Computed values

Within GGA-PBEsol, the band of the umbrella of CH3 bonded to Si (3 modes per cell) at the reacting site after the step SiMe3(NMe2) → SiMe3* + NMe2* on Ru(0001), with a quarter layer of O in hcp hollows (2×2) (1.0 nm² cell) (remark: such values missed their lab check in r2SCAN+rVV10; the product may have lower forms) is found to have a harmonic wavenumber (intensity-weighted mean) of 1209 cm-1.
The band of the C-C stretch of CH3 bonded to C (the 3rd highest in wavenumber of 3 such; 2 modes per cell) at the reacting site after the step Si-H* + Mo(NtBu)2(NMe2)2 → Si-Mo(NtBu)2(NMe2)* + HNMe2 on H/Si(100)-(2×1) at 1 ML coverage (one H on each dimerized Si) (1.2 nm² supercell) was studied in GGA-PBEsol (remark: the product may have lower forms), where its harmonic wavenumber (intensity-weighted mean) equals 805 cm-1.
The band of the Si-O stretch of OH bonded to Si (mixed with the motion of the slab's own bonds; one mode per cell) at the reacting site after the step O-H* + O-SiCl3* → (O)2SiCl2* + HCl (earlier: SiCl4 binds at O-H and loses Cl as HCl) on a-SiO$_{2}$ surface at a coverage of 4.1 OH/nm² (1.5 nm² supercell) was studied in rev-vdW-DF2 (remark: such values missed their lab check in r2SCAN+rVV10; one small patch, and a learned potential made the glass; the product may have lower forms), where its harmonic wavenumber equals 999 cm-1.
Within r²SCAN, Hf$_{\mathrm{Y}}$–H$_{\mathrm{i}}$ in cubic Y$_{2}$O$_{3}$ (Ia$\bar{3}$) (charge -1, C1 symmetry, local vibrational mode: the highest of 3) is found to have a harmonic wavenumber of 1174 cm-1 and a harmonic wavenumber (D in place of the defect's H) of 841 cm-1.
Within r²SCAN, Fe$_{\mathrm{Ga}}$–Li$_{\mathrm{Ga}}$ in wurtzite GaN (P6$_{3}$mc) (charge -2, Cs symmetry, local vibrational mode: the 9th highest of 9, in a phonon gap) (remark: its lab check passed, but had no case like this) is found to have a harmonic wavenumber of 415 cm-1, a harmonic wavenumber (⁶Li in place of ⁷Li at the defect's Li) of 425 cm-1 and a harmonic wavenumber (¹⁵N in place of ¹⁴N at an N 2.03 Å from the defect's Li) of 412 cm-1.
Within PBEsol at r2SCAN's lattice, N$_{\mathrm{i}}$–N$_{\mathrm{i}}$ in wurtzite AlN (charge -2, Cs symmetry, local vibrational mode: the highest of 2) is found to have a harmonic wavenumber of 1034 cm-1.
The band of the bend of OH bonded to Al (mixed with the Al-O stretch of O bonded to two Al and Hf; one mode per cell) at the reacting site after the step O-H* + HfCl4 → O-HfCl3* + HCl on a-Al$_{2}$O$_{3}$ surface at a coverage of 7.2 OH/nm² (1.1 nm² supercell) was studied in GGA-PBEsol (remark: such values missed their lab check in r2SCAN+rVV10; one small patch, and a learned potential made the glass; other bonds also changed, which the equation doesn't show; the product may have lower forms), where its harmonic wavenumber equals 746 cm-1.
V$_{\mathrm{O}}$–H$_{\mathrm{i}}$ in wurtzite BeO (charge -1, Cs symmetry, local vibrational mode: the highest of 3) was studied in PBEsol at r2SCAN's lattice, where its harmonic wavenumber equals 2306 cm-1.